Relaxed structures from a DFT study of interstitial As at the 90° Shockley partial in Si (Fd-3m)

They can include metastable forms and reference structures, such as a clean host or a free molecule. Learned potentials proposed many of the starting structures, and made any amorphous part.

The defect in the dipole's cell (AsSi576, charge +1), relaxed in r2SCAN:
577
Lattice="18.8433 -18.9121 -0.0004 21.0148 18.9121 -0.0003 0 0 15.3992" pbc="T T T"
Si 16.458 -12.99 0.034
Si 23.086 -12.986 0.045
Si 18.673 -12.202 0.034
Si 25.257 -12.149 0.044
Si 11.926 -9.86 0.022
Si 18.636 -9.843 -0.001
Si 25.226 -9.814 0.003
Si 7.478 -6.662 0.043
Si 9.706 -5.792 0.041
Si 29.694 -3.711 0.011
Si 31.877 -2.977 0.049
Si 30.722 3.344 0.032
Si 30.712 5.772 0.021
Si 32.945 6.649 0.03
Si 26.256 9.052 -0.001
Si 28.496 9.849 0.023
Si 15.185 12.158 0.025
Si 21.761 12.211 0.027
Si 17.356 12.995 0.025
Si 23.975 13 0.038
Si 21.013 -16.148 0.087
Si 16.561 -15.349 0.066
Si 9.696 -3.374 0.064
Si 5.076 -2.747 0.097
Si 31.527 -0.681 0.062
Si 37.978 -0.393 0.143
Si 35.365 2.753 0.069
Si 8.646 2.904 0.13
Si 4.344 3.573 0.096
Si 17.273 15.346 0.066
Si 23.882 15.36 0.076
Si 19.444 16.161 0.073
Si 4.747 -0.39 0.247
Si 2.492 0.406 0.17
Si 27.755 0.39 0.159
Si 35.727 0.4 0.173
Si 9.092 0.625 0.528
Si 11.356 0.633 1.428
Si 15.727 -0.395 1.702
Si 13.143 -3.475 1.827
Si 15.44 -2.742 1.83
Si 22.311 -0.384 1.825
Si 17.985 0.394 1.773
Si 24.532 0.429 1.824
Si 18.272 2.742 1.829
Si 11.772 2.915 1.79
Si 13.985 3.603 1.811
Si 20.506 3.551 1.847
Si 15.287 -9.848 1.923
Si 21.943 -9.844 1.926
Si 28.519 -9.791 1.882
Si 17.519 -9.061 1.918
Si 10.813 -9.032 1.949
Si 24.138 -9.036 1.924
Si 30.744 -6.79 1.895
Si 17.547 -6.698 1.883
Si 24.151 -6.694 1.896
Si 13.081 -5.857 1.879
Si 19.779 -5.906 1.884
Si 26.357 -5.926 1.885
Si 26.403 -3.589 1.875
Si 19.877 -3.548 1.852
Si 28.598 -2.856 1.902
Si 22.108 -2.74 1.858
Si 24.928 2.766 1.867
Si 27.225 3.525 1.897
Si 14.049 5.942 1.85
Si 20.625 5.91 1.876
Si 27.32 5.891 1.914
Si 29.593 6.615 1.944
Si 16.258 6.7 1.872
Si 22.857 6.704 1.888
Si 9.685 6.805 1.87
Si 16.286 9.042 1.906
Si 29.61 9.024 1.948
Si 22.899 9.065 1.917
Si 11.904 9.807 1.882
Si 25.131 9.848 1.927
Si 18.481 9.851 1.914
Si 18.452 12.204 1.947
Si 17.7 -16.143 1.997
Si 19.897 -15.348 2.003
Si 13.081 -13.036 1.96
Si 19.787 -12.993 1.964
Si 15.31 -12.22 1.952
Si 21.984 -12.197 1.964
Si 10.826 -6.626 1.954
Si 32.926 -5.993 1.954
Si 6.324 -5.889 1.972
Si 32.893 -3.664 2.014
Si 6.254 -3.515 2.008
Si 35.011 -2.759 1.99
Si 8.472 -2.648 2.024
As 28.901 -0.483 2.006
Si 31.927 2.632 1.977
Si 5.442 2.772 2.03
Si 34.162 3.501 1.98
Si 7.568 3.667 2.042
Si 7.507 5.999 1.974
Si 25.113 12.218 1.957
Si 20.649 13.002 1.956
Si 20.552 15.357 1.992
Si 22.746 16.153 2.006
Si 1.425 -0.399 2.087
Si 34.555 -0.422 2.058
Si 32.202 0.261 2.133
Si 39.033 0.41 2.066
Si 5.817 0.425 2.194
Si 8.093 -0.31 2.385
Si 12.367 -0.302 3.424
Si 14.656 0.41 3.604
Si 12.023 -2.646 3.743
Si 19.029 -0.401 3.72
Si 14.987 2.754 3.731
Si 10.771 3.763 3.741
Si 18.631 -9.847 3.848
Si 14.162 -9.056 3.844
Si 20.845 -9.055 3.846
Si 27.418 -9.052 3.811
Si 14.19 -6.674 3.809
Si 20.866 -6.699 3.815
Si 27.416 -6.734 3.806
Si 29.635 -6.062 3.802
Si 16.442 -5.907 3.803
Si 23.077 -5.898 3.817
Si 29.638 -3.759 3.795
Si 16.536 -3.543 3.764
Si 23.159 -3.546 3.791
Si 18.793 -2.755 3.774
Si 25.371 -2.759 3.793
Si 25.52 -0.406 3.76
Si 21.264 0.417 3.751
Si 27.717 0.357 3.798
Si 28.325 2.669 3.814
Si 21.577 2.765 3.778
Si 17.211 3.536 3.757
Si 23.835 3.565 3.794
Si 17.321 5.89 3.791
Si 23.956 5.924 3.817
Si 10.778 6.068 3.783
Si 12.997 6.742 3.784
Si 19.534 6.697 3.805
Si 26.207 6.702 3.834
Si 13.004 9.061 3.807
Si 19.575 9.055 3.834
Si 15.203 9.828 3.833
Si 21.789 9.85 3.846
Si 21.015 -16.15 3.934
Si 16.552 -15.354 3.91
Si 16.452 -12.995 3.881
Si 23.084 -12.99 3.895
Si 18.668 -12.206 3.882
Si 25.255 -12.156 3.894
Si 11.923 -9.861 3.872
Si 25.221 -9.823 3.852
Si 7.479 -6.658 3.892
Si 9.707 -5.789 3.891
Si 9.698 -3.373 3.914
Si 31.765 -2.883 3.923
Si 5.081 -2.749 3.945
Si 35.352 2.749 3.909
Si 30.697 3.346 3.888
Si 4.345 3.571 3.944
Si 30.704 5.773 3.878
Si 32.938 6.648 3.881
Si 26.25 9.074 3.856
Si 28.495 9.854 3.873
Si 15.18 12.16 3.87
Si 21.764 12.209 3.875
Si 17.35 13.001 3.872
Si 23.978 12.998 3.886
Si 17.262 15.354 3.91
Si 23.887 15.357 3.921
Si 19.436 16.161 3.918
Si 37.924 -0.398 3.968
Si 2.506 0.406 4.009
Si 35.64 0.387 3.979
Si 8.646 2.902 3.98
Si 4.757 -0.392 4.092
Si 31.262 -0.601 4.199
Si 9.093 0.624 4.377
Si 11.356 0.633 5.279
Si 29.046 -0.614 5.368
Si 15.719 -0.394 5.561
Si 17.972 0.396 5.639
Si 11.771 2.916 5.641
Si 28.52 -9.794 5.732
Si 30.741 -6.786 5.732
Si 17.549 -6.695 5.735
Si 24.157 -6.694 5.742
Si 13.081 -5.856 5.729
Si 19.779 -5.905 5.736
Si 26.363 -5.925 5.726
Si 26.422 -3.588 5.707
Si 13.142 -3.475 5.679
Si 19.876 -3.547 5.706
Si 28.637 -2.897 5.694
Si 15.439 -2.741 5.683
Si 22.105 -2.738 5.714
Si 22.309 -0.384 5.685
Si 24.53 0.429 5.684
Si 18.268 2.743 5.684
Si 24.93 2.766 5.717
Si 27.23 3.525 5.728
Si 13.983 3.603 5.666
Si 20.501 3.555 5.706
Si 14.048 5.943 5.708
Si 20.621 5.912 5.731
Si 16.258 6.696 5.719
Si 22.852 6.708 5.745
Si 9.685 6.803 5.721
Si 16.288 9.036 5.749
Si 11.904 9.811 5.73
Si 17.702 -16.142 5.837
Si 19.898 -15.347 5.849
Si 13.091 -13.021 5.808
Si 19.788 -12.992 5.811
Si 15.318 -12.212 5.801
Si 21.985 -12.197 5.813
Si 15.291 -9.842 5.773
Si 21.944 -9.843 5.776
Si 17.522 -9.058 5.768
Si 10.813 -9.028 5.798
Si 24.14 -9.037 5.773
Si 10.826 -6.623 5.804
Si 32.921 -5.981 5.79
Si 6.325 -5.888 5.823
Si 32.866 -3.647 5.83
Si 35.001 -2.763 5.837
Si 31.955 2.654 5.829
Si 34.181 3.519 5.825
Si 27.319 5.893 5.754
Si 7.508 5.997 5.825
Si 29.59 6.627 5.795
Si 29.609 9.032 5.799
Si 22.897 9.069 5.771
Si 18.482 9.849 5.76
Si 25.127 9.858 5.784
Si 18.454 12.203 5.787
Si 25.111 12.225 5.811
Si 20.651 13 5.801
Si 20.559 15.356 5.831
Si 22.752 16.151 5.849
Si 6.255 -3.515 5.858
Si 8.473 -2.648 5.874
Si 1.429 -0.4 5.911
Si 34.62 -0.418 5.949
Si 39.038 0.411 5.871
Si 5.442 2.771 5.88
Si 7.568 3.666 5.892
Si 5.819 0.425 6.043
Si 32.322 0.303 6.06
Si 8.094 -0.309 6.235
Si 12.361 -0.302 7.278
Si 28.011 0.341 7.278
Si 25.72 -0.388 7.506
Si 14.649 0.409 7.46
Si 29.645 -6.054 7.649
Si 29.661 -3.754 7.623
Si 16.539 -3.54 7.617
Si 23.193 -3.529 7.633
Si 18.798 -2.753 7.629
Si 25.414 -2.733 7.618
Si 12.02 -2.646 7.595
Si 19.037 -0.4 7.579
Si 21.276 0.417 7.61
Si 28.392 2.674 7.608
Si 14.985 2.753 7.584
Si 21.583 2.765 7.631
Si 17.207 3.538 7.611
Si 23.843 3.562 7.644
Si 10.77 3.765 7.593
Si 17.32 5.892 7.643
Si 10.777 6.071 7.636
Si 12.992 6.755 7.639
Si 16.465 -12.983 7.729
Si 23.085 -12.988 7.744
Si 18.678 -12.197 7.731
Si 25.256 -12.153 7.743
Si 11.93 -9.849 7.721
Si 18.64 -9.838 7.698
Si 25.225 -9.82 7.701
Si 14.169 -9.048 7.694
Si 20.854 -9.046 7.696
Si 27.422 -9.046 7.66
Si 7.478 -6.657 7.744
Si 14.193 -6.668 7.659
Si 20.88 -6.688 7.664
Si 27.425 -6.727 7.651
Si 16.446 -5.903 7.655
Si 23.094 -5.884 7.662
Si 9.706 -5.789 7.742
Si 30.733 3.388 7.724
Si 30.721 5.801 7.725
Si 23.958 5.922 7.669
Si 19.532 6.7 7.658
Si 26.21 6.697 7.679
Si 32.954 6.666 7.729
Si 12.997 9.079 7.664
Si 19.574 9.057 7.684
Si 26.251 9.071 7.707
Si 15.205 9.822 7.673
Si 21.788 9.852 7.698
Si 28.495 9.856 7.726
Si 15.188 12.15 7.695
Si 21.764 12.211 7.724
Si 17.359 12.991 7.715
Si 23.977 13 7.74
Si 17.279 15.342 7.739
Si 21.013 -16.149 7.782
Si 16.572 -15.341 7.757
Si 9.696 -3.373 7.765
Si 31.798 -2.9 7.774
Si 5.08 -2.747 7.794
Si 38.009 -0.392 7.801
Si 2.499 0.406 7.848
Si 35.775 0.415 7.798
Si 35.379 2.764 7.752
Si 8.644 2.904 7.831
Si 4.344 3.572 7.793
Si 23.886 15.359 7.772
Si 19.451 16.158 7.756
Si 4.752 -0.39 7.937
Si 31.347 -0.611 8.065
Si 9.088 0.625 8.23
Si 29.08 -0.596 9.05
Si 11.35 0.633 9.132
Si 15.72 -0.395 9.412
Si 26.452 -3.569 9.54
Si 13.141 -3.474 9.529
Si 28.668 -2.859 9.511
Si 15.438 -2.741 9.534
Si 22.401 -0.383 9.503
Si 17.975 0.397 9.491
Si 24.669 0.41 9.465
Si 18.269 2.745 9.535
Si 11.769 2.915 9.492
Si 27.267 3.505 9.539
Si 13.98 3.605 9.516
Si 15.3 -9.831 9.622
Si 21.952 -9.836 9.626
Si 28.521 -9.782 9.585
Si 10.816 -9.027 9.649
Si 17.531 -9.049 9.618
Si 24.148 -9.026 9.622
Si 17.559 -6.688 9.584
Si 24.169 -6.681 9.589
Si 30.735 -6.744 9.6
Si 32.946 -6.021 9.625
Si 13.082 -5.855 9.58
Si 19.792 -5.897 9.585
Si 26.377 -5.908 9.571
Si 32.932 -3.703 9.64
Si 19.898 -3.54 9.554
Si 22.136 -2.732 9.557
Si 24.966 2.758 9.553
Si 20.503 3.555 9.556
Si 14.046 5.945 9.557
Si 20.623 5.913 9.582
Si 27.336 5.88 9.59
Si 29.6 6.628 9.645
Si 16.256 6.699 9.569
Si 22.855 6.707 9.596
Si 9.685 6.811 9.573
Si 16.287 9.039 9.596
Si 22.897 9.068 9.622
Si 11.898 9.842 9.593
Si 18.482 9.849 9.611
Si 25.13 9.849 9.638
Si 18.457 12.201 9.637
Si 17.71 -16.136 9.69
Si 19.904 -15.342 9.7
Si 13.109 -13.002 9.655
Si 19.794 -12.986 9.662
Si 15.333 -12.199 9.65
Si 21.991 -12.19 9.663
Si 10.826 -6.622 9.655
Si 6.322 -5.887 9.674
Si 6.251 -3.514 9.71
Si 35.044 -2.774 9.668
Si 8.469 -2.648 9.725
Si 34.777 -0.412 9.731
Si 39.07 0.419 9.729
Si 31.998 2.685 9.657
Si 5.44 2.773 9.73
Si 34.214 3.544 9.672
Si 7.566 3.67 9.743
Si 7.508 6.003 9.676
Si 29.612 9.033 9.651
Si 25.111 12.22 9.663
Si 20.653 13.001 9.652
Si 20.56 15.356 9.68
Si 22.753 16.154 9.7
Si 1.448 -0.395 9.768
Si 32.555 0.366 9.756
Si 5.808 0.425 9.894
Si 8.086 -0.309 10.086
Si 27.98 0.394 10.935
Si 12.359 -0.303 11.127
Si 14.647 0.409 11.307
Si 12.019 -2.647 11.445
Si 19.069 -0.4 11.412
Si 25.743 -0.409 11.374
Si 21.326 0.41 11.429
Si 14.985 2.753 11.431
Si 10.768 3.765 11.442
Si 18.643 -9.835 11.548
Si 14.171 -9.048 11.544
Si 20.858 -9.042 11.546
Si 27.431 -9.019 11.513
Si 14.195 -6.668 11.509
Si 20.887 -6.685 11.514
Si 27.436 -6.691 11.505
Si 29.64 -5.956 11.52
Si 16.449 -5.902 11.503
Si 23.104 -5.88 11.512
Si 29.699 -3.616 11.489
Si 16.543 -3.539 11.463
Si 23.211 -3.526 11.485
Si 18.804 -2.751 11.47
Si 25.447 -2.745 11.47
Si 28.415 2.687 11.451
Si 21.597 2.761 11.473
Si 17.206 3.542 11.46
Si 23.859 3.549 11.48
Si 17.318 5.897 11.493
Si 23.966 5.912 11.513
Si 10.776 6.071 11.485
Si 19.532 6.702 11.507
Si 26.225 6.666 11.529
Si 12.992 6.756 11.487
Si 12.998 9.079 11.511
Si 19.573 9.058 11.535
Si 15.208 9.817 11.526
Si 21.786 9.854 11.548
Si 21.015 -16.145 11.636
Si 16.576 -15.339 11.611
Si 16.468 -12.981 11.581
Si 23.09 -12.981 11.595
Si 18.682 -12.194 11.582
Si 25.261 -12.141 11.594
Si 11.932 -9.851 11.571
Si 25.234 -9.803 11.552
Si 7.476 -6.659 11.594
Si 9.705 -5.791 11.592
Si 9.694 -3.373 11.615
Si 31.909 -2.965 11.582
Si 5.076 -2.746 11.647
Si 35.384 2.766 11.607
Si 30.763 3.367 11.571
Si 4.346 3.577 11.645
Si 30.73 5.789 11.572
Si 32.96 6.662 11.579
Si 26.257 9.051 11.557
Si 28.495 9.853 11.576
Si 15.195 12.142 11.551
Si 21.761 12.213 11.577
Si 17.364 12.989 11.567
Si 23.975 13.001 11.59
Si 17.287 15.34 11.594
Si 23.882 15.361 11.625
Si 19.456 16.16 11.609
Si 31.786 -0.64 11.686
Si 38.029 -0.388 11.655
Si 2.495 0.409 11.714
Si 35.805 0.419 11.653
Si 8.643 2.904 11.68
Si 4.748 -0.389 11.796
Si 9.085 0.625 12.079
Si 29.587 -0.427 12.266
Si 11.349 0.633 12.98
Si 15.727 -0.395 13.252
Si 22.406 -0.387 13.349
Si 17.986 0.396 13.322
Si 24.676 0.413 13.326
Si 11.769 2.915 13.34
Si 28.522 -9.781 13.432
Si 17.556 -6.69 13.432
Si 24.179 -6.664 13.444
Si 30.734 -6.737 13.442
Si 13.081 -5.857 13.429
Si 19.789 -5.9 13.432
Si 26.392 -5.877 13.432
Si 13.142 -3.476 13.377
Si 19.893 -3.541 13.398
Si 26.474 -3.523 13.425
Si 15.44 -2.742 13.379
Si 22.131 -2.735 13.399
Si 18.273 2.744 13.379
Si 24.96 2.754 13.404
Si 27.27 3.442 13.414
Si 13.981 3.603 13.363
Si 20.508 3.552 13.396
Si 27.343 5.836 13.446
Si 14.048 5.942 13.402
Si 20.625 5.911 13.427
Si 16.256 6.702 13.422
Si 22.858 6.702 13.439
Si 9.686 6.812 13.421
Si 11.898 9.847 13.432
Si 17.705 -16.138 13.547
Si 13.102 -13.015 13.509
Si 19.794 -12.985 13.514
Si 15.327 -12.206 13.502
Si 21.992 -12.186 13.514
Si 15.296 -9.837 13.473
Si 21.956 -9.83 13.476
Si 17.527 -9.053 13.468
Si 10.814 -9.033 13.498
Si 24.154 -9.014 13.473
Si 10.825 -6.626 13.504
Si 32.95 -6.027 13.483
Si 6.322 -5.888 13.524
Si 32.944 -3.714 13.52
Si 28.709 -2.806 13.475
Si 35.053 -2.775 13.528
Si 31.987 2.642 13.521
Si 34.2 3.527 13.529
Si 7.509 6.003 13.525
Si 29.598 6.613 13.491
Si 16.286 9.044 13.455
Si 29.611 9.023 13.497
Si 22.899 9.065 13.468
Si 25.131 9.847 13.48
Si 18.481 9.852 13.464
Si 18.453 12.204 13.495
Si 25.111 12.218 13.51
Si 20.649 13.004 13.506
Si 20.554 15.359 13.54
Si 19.901 -15.342 13.553
Si 6.25 -3.514 13.56
Si 8.468 -2.648 13.575
Si 1.43 -0.396 13.633
Si 34.814 -0.411 13.595
Si 32.596 0.326 13.637
Si 39.041 0.415 13.609
Si 5.441 2.774 13.581
Si 7.567 3.67 13.593
Si 22.747 16.155 13.555
Si 5.81 0.426 13.747
Si 8.087 -0.309 13.937
Si 29.408 -0.66 14.434
Si 12.365 -0.303 14.973
Si 14.655 0.408 15.151
Si 16.541 -3.541 15.31
Si 23.173 -3.541 15.335
Si 18.801 -2.754 15.317
Si 25.391 -2.759 15.343
Si 12.021 -2.647 15.293
Si 19.057 -0.402 15.252
Si 25.577 -0.416 15.314
Si 21.307 0.41 15.269
Si 14.988 2.752 15.278
Si 21.591 2.76 15.319
Si 17.21 3.539 15.306
Si 23.851 3.552 15.33
Si 10.77 3.766 15.29
Si 17.321 5.894 15.342
Si 10.777 6.071 15.332
Si 12.994 6.752 15.33
Si 13 9.075 15.35
Si 14.165 -9.055 15.393
Si 20.85 -9.05 15.395
Si 27.422 -9.036 15.361
Si 14.192 -6.673 15.358
Si 20.873 -6.694 15.363
Si 27.422 -6.714 15.359
Si 29.637 -6.029 15.383
Si 16.445 -5.905 15.351
Si 23.086 -5.892 15.364
Si 28.353 2.683 15.394
Si 23.964 5.913 15.36
Si 19.534 6.699 15.354
Si 26.222 6.669 15.37
Si 19.573 9.057 15.385
Si 15.204 9.828 15.385
Si 21.787 9.852 15.396
